Simulation summary

Task: estimate the DFT (r2SCAN) result for Sc4MgB4ON2 [P3m1].
Answer: formation energy from the elements -1.6 eV/atom

Q: What does hybrid DFT (HSE06) give for Ti3Sn2O10 [Cmm2]?
A: The formation energy from the elements is -2.6 eV/atom.

Q: What does DFT (r2SCAN) give for calcium monocarbide (CaC) [C2/c]?
A: The formation energy from the elements is -0.2 eV/atom.

Q: What does DFT (r2SCAN) give for calcium monotelluride (CaTe) [P6_3/mmc]?
A: The formation energy from the elements is -1.8 eV/atom.
In experiments on CaTe (NaCl type, Fm-3m), the formation enthalpy is -65 kcal/mol (298 K).

Task: estimate the optB86b-vdW result for BaMg3BiSb2Te [P-3m1].
Answer: formation energy from the elements -0.7 eV/atom

Q: What does r2SCAN+D4 give for PtAg2H2 [Cmcm]?
A: The formation energy from the elements is 0.0 eV/atom.

Task: estimate the DFT (r2SCAN) result for Cu2InAlSe4 [I-4].
Answer: formation energy from the elements -0.7 eV/atom

Q: What does DFT (r2SCAN) give for BaSbO3 [I4/m]?
A: The formation energy from the elements is -2.2 eV/atom.

Task: estimate the HSE06+D3 result for HgInAlSe4 [I-4].
Answer: formation energy from the elements -0.7 eV/atom

Task: estimate the DFT (r2SCAN) result for Hf3Ge2 [P4/mbm].
Answer: formation energy from the elements -0.8 eV/atom

Q: What does DFT (r2SCAN) give for MgSnP2 [P-4m2]?
A: The formation energy from the elements is -0.4 eV/atom.

Task: estimate the DFT (r2SCAN) result for La3Cu3BiSb3 [R3c].
Answer: formation energy from the elements -0.9 eV/atom

Task: estimate the DFT (r2SCAN) result for Ta3Os [Pm-3n].
Answer: formation energy from the elements -0.4 eV/atom

Q: What does DFT (r2SCAN) give for Ag2Be6ScAlO10 [P-3m1]?
A: The formation energy from the elements is -2.6 eV/atom.

Q: What does r2SCANh give for Lu2WO6 [P2/c]?
A: The formation energy from the elements is -3.3 eV/atom.

Q: What does r2SCAN+U give for AgPb2Cu2V3O12 [I4_1/acd]?
A: The formation energy from the elements is -1.7 eV/atom.

Q: What does DFT (r2SCAN) give for NbSiSb [P4/nmm]?
A: The formation energy from the elements is -0.5 eV/atom.

Q: What does DFT (r2SCAN) give for Au4InGa3O8 [P6_3/mmc]?
A: The formation energy from the elements is -1.3 eV/atom.

Q: What does DFT (r2SCAN) give for SrBe3O4 [P-62c]?
A: The formation energy from the elements is -3.0 eV/atom.

Task: estimate the r2SCAN+rVV10 result for HfTi2B6 [C2/m].
Answer: formation energy from the elements -1.1 eV/atom

Q: What does DFT (r2SCAN) give for FeNi2B3 [Cmcm]?
A: The formation energy from the elements is -0.3 eV/atom.

Task: estimate the DFT (r2SCAN) result for hafnium zirconate (HfZrO4) [P2_1].
Answer: formation energy from the elements -3.8 eV/atom

Q: What does r2SCAN+rVV10 give for Ba4PtP2 [I-42d]?
A: The formation energy from the elements is -1.1 eV/atom.

Task: estimate the r2SCAN+U result for Rh2WO6 [P-31m].
Answer: formation energy from the elements -1.5 eV/atom

Q: What does DFT (r2SCAN) give for aluminium oxide (Al2O3) [Pnnm]?
A: The formation energy from the elements is -3.2 eV/atom.
As measured, Al2O3 (corundum, R-3c) has a formation enthalpy of -1675.7 kJ/mol (single crystal, 298.15 K, combustion calorimetry).

Task: estimate the DFT (r2SCAN) result for YB2C2 [I4/mcm].
Answer: formation energy from the elements -0.5 eV/atom

Q: What does DFT (r2SCAN) give for gadolinium disilicate (Gd2Si2O7) [P2_1/c]?
A: The formation energy from the elements is -3.4 eV/atom.

Q: What does DFT (r2SCAN) give for Mn3Fe2As2S [I4/mmm]?
A: The formation energy from the elements is -0.5 eV/atom.

Q: What does hybrid DFT (HSE06) give for GaAl3O6 [Pna2_1]?
A: The formation energy from the elements is -2.8 eV/atom.

Task: estimate the rev-vdW-DF2 result for ZrMo6O20 [P-1].
Answer: formation energy from the elements -2.2 eV/atom

Task: estimate the DFT (r2SCAN) result for HgZnO2 [R-3m].
Answer: formation energy from the elements -1.0 eV/atom

Q: What does r2SCAN+rVV10 give for Pb2Se5 [C2]?
A: The formation energy from the elements is -0.3 eV/atom.